DFT results

At the DFT-r2SCAN level, the (010) surface of monoclinic ScOF in P21/c (7.7 Å film) shows an average nearest-neighbor distance ⟨dNN⟩ of 2.006 Å, a slab thickness between the outermost nuclei of 6.719 Å and a separation of the closest pair of atoms of 1.873 Å.
According to DFT-PBEsol, a (101)-oriented film of PdNb (thickness ≈ 9 Å, indexed as {111} in the underlying cubic cell, Ta substituted for the outermost Nb) has an average nearest-neighbor distance ⟨dNN⟩ of 2.741 Å, a z_max − z_min of the atomic positions of 6.866 Å and a distance from a substituted site to the nearest host atom in the film of 2.723 Å.
At the DFT-r2SCAN level, a Co₂VMg(110) slab in P4/mmm, #123 (slab thickness = 4.0 Å) (remark: doubtful) shows an average nearest-neighbor distance ⟨dNN⟩ of 2.390 Å, a slab thickness between the outermost nuclei of 2.501 Å and a separation of the closest pair of atoms of 2.289 Å.
At the DFT-r2SCAN level, a Pt₃Co(110) slab in Pmmm, #47 (slab thickness = 4.4 Å) shows an average nearest-neighbor distance ⟨dNN⟩ of 2.637 Å, a slab thickness between the outermost nuclei of 2.340 Å and a separation of the closest pair of atoms of 2.613 Å.
At the DFT-r2SCAN level, the (100) surface of Ag4Al5 in P-1 (4.0 Å film) shows an average nearest-neighbor distance ⟨dNN⟩ of 2.652 Å, a slab thickness between the outermost nuclei of 3.194 Å and a separation of the closest pair of atoms of 2.625 Å.
According to DFT-PBEsol, the (010) surface of AgCuSnTe3 in P21/m (4.3 Å film) has an average nearest-neighbor distance ⟨dNN⟩ of 2.596 Å, a slab thickness between the outermost nuclei of 3.205 Å and a separation of the closest pair of atoms of 2.422 Å.
At the DFT-r2SCAN level, a Ru₄MoHf₅(110) slab in P4/mmm, #123 (slab thickness = 4.5 Å) shows an average nearest-neighbor distance ⟨dNN⟩ of 2.616 Å, a slab thickness between the outermost nuclei of 2.395 Å and a separation of the closest pair of atoms of 2.602 Å.
At the DFT-PBEsol level, a (10-10)-oriented film of Sn₃Ni₂RhSc₃ (approximately 13 Å thick, indexed in the ordered unit cell, with Hf on the outermost Sc sites) shows an average nearest-neighbor distance ⟨dNN⟩ of 2.636 Å, a z_max − z_min of the atomic positions of 10.84 Å and a distance from a substituted site to the nearest host atom in the film of 2.619 Å.
According to DFT-r2SCAN, a PtRh₂(100) slab in I4/mmm, #139 (slab thickness = 5.4 Å) has an average nearest-neighbor distance ⟨dNN⟩ of 2.575 Å, a slab thickness between the outermost nuclei of 3.887 Å and a separation of the closest pair of atoms of 2.552 Å.
At the DFT-PBEsol level, a NiRh₄(001) slab in Immm, #71 (slab thickness = 13.2 Å) shows an average nearest-neighbor distance ⟨dNN⟩ of 2.543 Å, a slab thickness between the outermost nuclei of 11.48 Å and a separation of the closest pair of atoms of 2.505 Å.
At the DFT-HSE06 level, a PtSrBaO₃(100) slab in C2/m, #12 (slab thickness = 6.5 Å) shows an average nearest-neighbor distance ⟨dNN⟩ of 2.238 Å, a slab thickness between the outermost nuclei of 4.114 Å and a separation of the closest pair of atoms of 2.015 Å.
According to DFT-HSE06, a BaC₂(010) slab in C2/c, #15 (slab thickness = 9.4 Å) has an average nearest-neighbor distance ⟨dNN⟩ of 1.779 Å, a slab thickness between the outermost nuclei of 7.532 Å and a separation of the closest pair of atoms of 1.251 Å.